α-cristobalite SiO$_2$(101) with a single-silanol density of 4.9 × 10^14 cm⁻², etch step (*CH2)(*O)2SiF + HF(g) + NH3(g) → (*O)2SiF2 + *CH3 + NH3(g) (HF breaking the Si-C back bond, with NH3 as the proton's relay; CH2 in place of one of the site's O neighbours), surface unit cell of 1.63 nm² by RPBE//r2SCAN+rVV10 (remark: r2SCAN+rVV10 missed its lab check on barriers) → activation barrier (from the adsorbed state) 2.57 eV, transition-state energy (relative to the separated reactants) 1.65 eV, reverse barrier (from the adsorbed products) 1.69 eV
H-covered Ge(110) surface, apart from the reacting sites, reaction F* + H* → HF(g) (recombinative desorption) at two bonded surface atoms (Ge-F and Ge-H), surface cell area 1.36 nm² by HSE06-D3(BJ)//r2SCAN+rVV10 with a ωB97M-V cluster correction (remark: r2SCAN+rVV10 missed its lab check on barriers) → activation barrier 2.28 eV, reverse barrier (from the adsorbed products) 0.84 eV